Computed values

Within PBEsol on HSE06 geometries, a H interstitial defect next to a vacancy on the Ga sublattice in wurtzite GaN (space group P6_3mc) (charge 0, spin 1, about Cs symmetry, nucleus: N with 3 Ga at 1.93 to 1.94 Å, with the most spin, mean of 2 alike) is found to have a ¹⁴N Fermi contact hyperfine constant of 11.0 MHz, a dipolar hyperfine coupling T of ¹⁴N (A∥ = A_iso + 2T) of 14.1 MHz, an e²Qq/h (¹⁴N) of 2.44 MHz and a Voronoi spin population of the atom of 0.627 electrons.